First-principles data

We ran r²SCAN with HSE06 band edges + a polaron self-interaction correction on a gadolinium-for-hafnium substitution (GdHf) in HfZrO4 (P2_1, no. 4) (atomically ordered alloy, growth limit most favourable to defect formation, gadolinium and hafnium chemical potentials of -7.92 and -9.21 eV, respectively, measured from the elements) (remark: the guest's 4f shell is frozen; not checked against measurements) and found that its formation energy E_f of the defect with charge 0 for a Fermi level at the top of the valence band is 1.89 eV. We ran r²SCAN+rVV10 with HSE06 band edges on a manganese-for-arsenic substitution (MnAs) in α-As2Te3 (4i Wyckoff site, 6 Te neighbours, mean distance 2.88 Å, most favourable growth conditions, Δμ_Mn = -1.32 eV and Δμ_As = 0 eV relative to the elemental phases) (remark: not checked against measurements) and found that its formation energy E_f of the defect with charge +1 for a Fermi level at the top of the valence band is -0.02 eV, its formation energy E_f of the defect with charge 0 for a Fermi level at the top of the valence band is 0.29 eV, its formation energy E_f of the defect with charge -1 for a Fermi level at the top of the valence band is 0.68 eV and its ΔHf (EF = E_VBM + Eg/2) is 0.29 eV. We ran r²SCAN with HSE06 band edges on a lead-for-aluminum substitution (PbAl) in ScAl7N8 (Cm, no. 8) (ordered alloy, 2a site coordinated by 4 N at an average distance of 1.91 Å, under the growth conditions most favorable for this defect, Δμ_Pb = 0 eV and Δμ_Al = -2.23 eV relative to the elemental phases) (remark: the host itself is unstable; the chemical potentials are unsure; not converged with the cell's size; not checked against measurements) and found that its formation energy E_f of the defect with charge +1 for a Fermi level at the top of the valence band is 1.14 eV, its formation energy E_f of the defect with charge 0 for a Fermi level at the top of the valence band is 4.20 eV, its formation energy E_f of the defect with charge -1 for a Fermi level at the top of the valence band is 7.62 eV, its formation energy E_f of the defect with charge -2 for a Fermi level at the top of the valence band is 12.86 eV, its formation energy E_f of the defect with charge -3 for a Fermi level at the top of the valence band is 18.43 eV and its ΔHf (EF = E_VBM + Eg/2) is 3.81 eV. When an iodine-for-phosphorus substitution (IP) in InAl3P4 (P-43m, no. 215) (atomically ordered alloy, growth limit most favourable to defect formation, iodine and phosphorus chemical potentials of -1.06 and -0.73 eV, respectively, measured from the elements) is calculated with r²SCAN with HSE06 band edges (remark: not converged with the cell's size; not checked against measurements), the formation energy E_f of the defect with charge +2 for a Fermi level at the top of the valence band is -0.16 eV, the formation energy E_f of the defect with charge +1 for a Fermi level at the top of the valence band is 1.88 eV, the formation energy E_f of the defect with charge 0 for a Fermi level at the top of the valence band is 3.80 eV and the ΔHf (EF = E_VBM + Eg/2) is 2.24 eV. We ran r²SCAN with HSE06 band edges on a lanthanum-for-tin substitution (LaSn) in ordered inverse spinel Zn2SnO4 (P4_122, no. 91) (dopant-favourable growth limit, (Δμ_La, Δμ_Sn) = (-8.19, -3.41) eV with respect to the elements) (remark: not checked against measurements) and found that its formation energy E_f of the defect with charge -1 for a Fermi level at the top of the valence band is 5.10 eV and its ΔHf (EF = E_VBM + Eg/2) is 3.46 eV. We ran r²SCAN+rVV10 with HSE06 band edges on an iron-for-bismuth substitution (FeBi) in BiSbTe3 (P2/m, no. 10) (atomically ordered alloy, growth limit most favourable to defect formation, iron and bismuth chemical potentials of -0.1 and -0.52 eV, respectively, measured from the elements) (remark: an unsure finite-size correction; the defect may not keep this charge in a larger cell; not checked against measurements) and found that its formation energy E_f of the defect with charge -2 for a Fermi level at the top of the valence band is 1.65 eV. We ran r²SCAN with HSE06 band edges on a lead-for-barium substitution (PbBa) in tetragonal perovskite BaTiO3 (dopant-favourable growth limit, (Δμ_Pb, Δμ_Ba) = (0, -4.29) eV with respect to the elements) (remark: the perfect host is probably unstable at 0 K; not checked against measurements) and found that its formation energy E_f of the defect with charge 0 for a Fermi level at the top of the valence band is 0.05 eV and its ΔHf (EF = E_VBM + Eg/2) is 0.05 eV. When a vanadium-for-aluminum substitution in luzonite-type Ga3AlAs4 (atomically ordered alloy, growth limit most favourable to defect formation, vanadium and aluminum chemical potentials of -0.57 and -0.49 eV, respectively, measured from the elements) is calculated with r²SCAN with HSE06 band edges (remark: not checked against measurements), the formation energy E_f of the defect with charge +2 for a Fermi level at the top of the valence band is 1.83 eV, the formation energy E_f of the defect with charge 0 for a Fermi level at the top of the valence band is 1.17 eV, the formation energy E_f of the defect with charge -1 for a Fermi level at the top of the valence band is 2.65 eV and the ΔHf (EF = E_VBM + Eg/2) is 1.17 eV. We ran r²SCAN with HSE06 band edges on Gd on Al's site in GaAl3P4 (P-43m) (an ordered alloy, in the growth that favours it most, with chemical potentials relative to the elements of -2.64 eV for Gd and -0.44 eV for Al) (remark: the defect may not keep this charge in a larger cell; the guest's 4f shell is frozen; not checked against measurements) and found that its formation energy E_f of the defect with charge +1 for a Fermi level at the top of the valence band is 2.79 eV and its formation energy E_f of the defect with charge -1 for a Fermi level at the top of the valence band is 5.17 eV. When P on O's site in α-Al2O3 (R-3c) (with the pure elements as reservoirs) is calculated with HSE06 hybrid DFT (remark: not checked against measurements), the formation energy E_f of the defect with charge +3 for a Fermi level at the top of the valence band is 0.18 eV. We ran r²SCAN with HSE06 band edges on a gadolinium-for-lead substitution (GdPb) in PbZrO3 (Pbam, no. 55) (site 4h, CN = 8 (O), d_avg = 2.73 Å, growth conditions minimizing the defect's E_form, μ_Gd − μ_Gd(element) = -5.82 eV, μ_Pb − μ_Pb(element) = 0 eV) (remark: the guest's 4f shell is frozen; not checked against measurements) and found that its formation energy E_f of the defect with charge +1 for a Fermi level at the top of the valence band is -1.86 eV, its formation energy E_f of the defect with charge -1 for a Fermi level at the top of the valence band is 5.32 eV and its ΔHf (EF = E_VBM + Eg/2) is 0.07 eV. When a silver interstitial defect (Ag_i) in rutile GeO2 (P4_2/mnm, no. 136) (dopant-favourable growth limit, μ_Ag − μ_Ag(elemental) = 0 eV) is calculated with r²SCAN with HSE06 band edges (remark: a lower state may be missing; not checked against measurements), the formation energy E_f of the defect with charge +2 for a Fermi level at the top of the valence band is 3.05 eV, the formation energy E_f of the defect with charge +1 for a Fermi level at the top of the valence band is 4.76 eV and the ΔHf (EF = E_VBM + Eg/2) is 6.64 eV. When a gold-for-yttrium substitution (AuY) in cubic Y2O3 (Ia-3, no. 206) (24d site, 6 oxygen neighbours, average distance 2.28 Å, growth conditions that minimize the formation energy, with gold at 0 eV and yttrium at -8.04 eV relative to the pure elements) is calculated with r²SCAN with HSE06 band edges (remark: an unsure finite-size correction; not checked against measurements), the formation energy E_f of the defect with charge -4 for a Fermi level at the top of the valence band is 18.18 eV. When Ti on Mg's site in Mg3CdTe4 (P-43m) (an ordered alloy, in the growth that favours it most, with chemical potentials relative to the elements of -0.69 eV for Ti and -1.02 eV for Mg) is calculated with r²SCAN+rVV10 with HSE06 band edges (remark: not checked against measurements), the formation energy E_f of the defect with charge +2 for a Fermi level at the top of the valence band is -0.90 eV, the formation energy E_f of the defect with charge +1 for a Fermi level at the top of the valence band is -0.33 eV, the formation energy E_f of the defect with charge 0 for a Fermi level at the top of the valence band is 0.99 eV, the formation energy E_f of the defect with charge -1 for a Fermi level at the top of the valence band is 4.24 eV, the formation energy E_f of the defect with charge -2 for a Fermi level at the top of the valence band is 7.15 eV and the ΔHf (EF = E_VBM + Eg/2) is 0.99 eV. We ran r²SCAN with HSE06 band edges on an iron interstitial defect (Fe_i) in MgZn7Se8 (F-43m, no. 216) (ordered alloy, under the most favorable growth conditions for the defect, Δμ_Fe = 0 eV relative to the elemental phase) (remark: a lower state may be missing; an unsure finite-size correction; not checked against measurements) and found that its formation energy E_f of the defect with charge +3 for a Fermi level at the top of the valence band is -0.15 eV. We ran r²SCAN with HSE06 band edges on a chlorine-for-arsenic substitution (ClAs) in Al8SbAs7 (F-43m, no. 216) (ordered alloy, 24g, 4 Al first neighbours averaging 2.47 Å, optimal growth conditions for this defect, elemental-referenced chemical potentials -2.37 eV for Cl and -1.25 eV for As) (remark: the defect may not keep this charge in a larger cell; not checked against measurements) and found that its formation energy E_f of the defect with charge -1 for a Fermi level at the top of the valence band is 4.33 eV. We ran r²SCAN with HSE06 band edges on a cobalt interstitial defect (Co_i) in InAl3As4 (P-43m, no. 215) (ordered alloy, under the most favorable growth conditions for the defect, Δμ_Co = -0.17 eV relative to the elemental phase) (remark: a lower state may be missing; not checked against measurements) and found that its formation energy E_f of the defect with charge +2 for a Fermi level at the top of the valence band is 0.77 eV, its formation energy E_f of the defect with charge +1 for a Fermi level at the top of the valence band is 0.84 eV, its formation energy E_f of the defect with charge 0 for a Fermi level at the top of the valence band is 2.44 eV, its formation energy E_f of the defect with charge -1 for a Fermi level at the top of the valence band is 4.43 eV, its formation energy E_f of the defect with charge -2 for a Fermi level at the top of the valence band is 6.62 eV and its formation energy E_f of the defect with charge -3 for a Fermi level at the top of the valence band is 9.20 eV. We ran r²SCAN+rVV10 with HSE06 band edges on interstitial Au in galena (PbS) (Fm-3m) (in the growth that favours it most, with chemical potentials relative to the elements of 0 eV for Au) (remark: a lower state may be missing; not checked against measurements) and found that its formation energy E_f of the defect with charge +1 for a Fermi level at the top of the valence band is 1.15 eV, its formation energy E_f of the defect with charge -1 for a Fermi level at the top of the valence band is 3.11 eV and its ΔHf (EF = E_VBM + Eg/2) is 1.55 eV. We ran r²SCAN with HSE06 band edges on a selenium-for-oxygen substitution (SeO) in wurtzite BeO (P6_3mc, no. 186) (dopant-favourable growth limit, (Δμ_Se, Δμ_O) = (0, -4.08) eV with respect to the elements) (remark: not converged with the cell's size; not checked against measurements) and found that its formation energy E_f of the defect with charge +2 for a Fermi level at the top of the valence band is 0.69 eV, its formation energy E_f of the defect with charge +1 for a Fermi level at the top of the valence band is 2.46 eV, its formation energy E_f of the defect with charge 0 for a Fermi level at the top of the valence band is 4.88 eV, its formation energy E_f of the defect with charge -1 for a Fermi level at the top of the valence band is 14.03 eV, its formation energy E_f of the defect with charge -2 for a Fermi level at the top of the valence band is 22.80 eV and its ΔHf (EF = E_VBM + Eg/2) is 4.88 eV. We ran r²SCAN with HSE06 band edges on interstitial Li in zinc-blende ZnS (F-43m) (in the growth that favours it most, with chemical potentials relative to the elements of -1.28 eV for Li) (remark: a lower state may be missing; not checked against measurements) and found that its formation energy E_f of the defect with charge +1 for a Fermi level at the top of the valence band is -1.20 eV and its ΔHf (EF = E_VBM + Eg/2) is 0.49 eV. When a carbon interstitial defect (C_i) in baddeleyite (ZrO2) (μi = μi(pure element) for every species) is calculated with HSE06 hybrid DFT (remark: a lower state may be missing; not checked against measurements), the formation energy E_f of the defect with charge -2 for a Fermi level at the top of the valence band is 12.81 eV. When an iridium-for-hafnium substitution (IrHf) in tetragonal HfO2 (dopant-favourable growth limit, (Δμ_Ir, Δμ_Hf) = (-0.66, -9.07) eV with respect to the elements) is calculated with r²SCAN with HSE06 band edges (remark: not checked against measurements), the formation energy E_f of the defect with charge +6 for a Fermi level at the top of the valence band is -7.33 eV, the formation energy E_f of the defect with charge +4 for a Fermi level at the top of the valence band is -4.55 eV, the formation energy E_f of the defect with charge +3 for a Fermi level at the top of the valence band is -2.80 eV, the formation energy E_f of the defect with charge +2 for a Fermi level at the top of the valence band is -1.82 eV, the formation energy E_f of the defect with charge +1 for a Fermi level at the top of the valence band is 0.01 eV and the formation energy E_f of the defect with charge 0 for a Fermi level at the top of the valence band is 2.23 eV. When interstitial Na in Al4Sb3As (P-43m) (an ordered alloy, in the growth that favours it most, with chemical potentials relative to the elements of -0.67 eV for Na) is calculated with r²SCAN+rVV10 with HSE06 band edges + a hydrogenic model with r²SCAN's band mass (remark: a lower state may be missing; not checked against measurements), the formation energy E_f of the defect with charge 0 for a Fermi level at the top of the valence band is 1.22 eV. When Na on Si's site in ZrSiO4 (I41/amd) (in the growth that favours it most, with chemical potentials relative to the elements of -2.56 eV for Na and -7.11 eV for Si) is calculated with r²SCAN with HSE06 band edges (remark: not converged with the cell's size; an unsure finite-size correction; not checked against measurements), the formation energy E_f of the defect with charge -3 for a Fermi level at the top of the valence band is 13.90 eV and the ΔHf (EF = E_VBM + Eg/2) is 4.23 eV.